Calculated properties

compound & symmetry & system & functional & axial stress under uniaxial loading (tensile positive) [GPa] \\
\hline
MnB$_{2}$ & P6/mmm & +1.2% axial strain in the [0001] direction & DFT (PBEsol) & 3.480 \\
K2PbCd2Te4 & C2/m & +2% uniaxial strain along [100] & DFT (PBEsol) & 0.761 \\
Lu3ScSb4 & Pm-3m & -3% uniaxial strain along [111] & rMS-RPBEl & -1.325 \\
C$_{10}$H$_{18}$Br$_{2}$N$_{4}$S$_{2}$Sn & P$\bar{1}$ & +2.4% axial strain in the [010] direction & rVV10 & 0.535 \\